Computed values

According to LDA, a freestanding sheet of ZrSSe has an IP of 6.17 eV.
According to GGA-PBEsol, a (010) slab of Sn3SiGe2C6 [Cm] (d_slab = 15.3 Å) has an IP of 5.06 eV.
According to RPBE, a (100) slab of In2PBr [Pmn21] (d_slab = 4.1 Å) has an IP of 5.11 eV.
At the LDA level, the (110) surface of PbSn4Se5 [I4/mmm] (12.0 Å film) shows an IP of 4.30 eV.
According to GGA-PBE, a (11-20) slab of PbSnSe2 [R-3m] (d_slab = 17.3 Å) has an IP of 4.50 eV.
At the PBE+D3(BJ) level, the (100) surface of CuBiOTe [P4/nmm] (8.0 Å film) shows an IP of 3.73 eV.
At the GGA-PBE level, a (110) slab of ordered Rb0.5K0.5Cl [P4/mmm] (d_slab = 9.8 Å) shows an IP of 6.05 eV.
At the SCAN level, a (0001) film of Rb3Bi (about 12 Å thick, with Cs for the outermost Rb) shows an IP of 1.94 eV.
At the rVV10 level, a freestanding sheet of SnSb2Te4 [R-3m] (layer count 1) shows an IP of 5.11 eV.
At the PBE+D3(BJ) level, a (010) slab of In2AlPAs2 [Cm] (d_slab = 4.1 Å) shows an IP of 5.33 eV.
At the PW91 level, a sheet of MoSTe (remark: doubtful) shows an IP of 5.85 eV.
At the HSEsol level, a freestanding sheet of ZrPtS2Se2 (remark: doubtful) shows an IP of 6.25 eV.
At the r²SCAN level, Va_Al× in a sheet of AlCl3 (simulation box of 32 atoms) shows an IP of 7.71 eV.
At the GGA-PBEsol level, a (0001) slab of ε-In2S3 (d_slab = 5.9 Å) shows an IP of 5.92 eV.
At the r²SCAN+rVV10 level, a (100) slab of HInO2 [Pmn21] (d_slab = 10.0 Å) shows an IP of 6.73 eV.
At the HSEsol level, the (010) surface of MgV2O6 [C2/m] (6.9 Å film) shows an IP of 8.82 eV.
At the rSCAN level, the (001) surface of AgTcO4 [I41/a] (11.1 Å film) shows an IP of 7.05 eV.
According to GGA-PBEsol, a (100) slab of Ga2AsCl [Pmn21] (d_slab = 4.0 Å) has an IP of 5.27 eV.
At the r²SCAN+rVV10 level, a freestanding sheet of AsSbCl3I3 [P3] (layer count 2) (remark: doubtful) shows an IP of 6.99 eV.
According to HSE06@PBE, a (001) slab of InCl [Cmcm] (d_slab = 13.4 Å) has an IP of 5.40 eV.
At the r²SCAN level, a (100) slab of ordered In0.5Ga0.5Sb [Pmn21] (d_slab = 8.8 Å) shows an IP of 4.97 eV.
According to r²SCAN, a freestanding sheet of r-BN (layer count 2) (remark: doubtful) has an IP of 5.98 eV.
At the r²SCAN level, a (11-20) slab of SnGeSi4 [P3m1] (4.0 Å slab, dangling bonds saturated with H) shows an IP of 5.20 eV.
According to HSE06@PBE, a freestanding sheet of HfSSe [P21/m] (layer count 3) has an IP of 6.30 eV.
According to HSE06@PBE, a (100) slab of tetragonal perovskite SrHfO3 (d_slab = 8.6 Å) has an IP of 7.21 eV.
According to r²SCAN, the (0001) surface of hexagonal Gd2O3 [P-3m1] (17.3 Å film) has an IP of 6.06 eV.
At the LDA level, a freestanding sheet of CoCrCl6 shows an IP of 6.54 eV.
According to LDA+SOC, a freestanding sheet of WSSe [R3m] (layer count 2) (remark: doubtful) has an IP of 5.80 eV.
According to GGA-PBE, a (100) slab of TiBrCl [P4/nmm] (d_slab = 6.9 Å) has an IP of 4.07 eV.
At the r²SCAN+D3(BJ)-ATM level, a (11-20) slab of In4AlN2Sb3 [R3m] (d_slab = 6.2 Å) shows an IP of 4.76 eV.
According to r²SCAN+D3(BJ), a freestanding sheet of tetragonal BaSnF4 (layer count 1) has an IP of 5.92 eV.
At the GGA-PBEsol level, a (010) slab of ordered Sn0.5Si0.5O2 [Cmmm] (d_slab = 9.7 Å) shows an IP of 7.01 eV.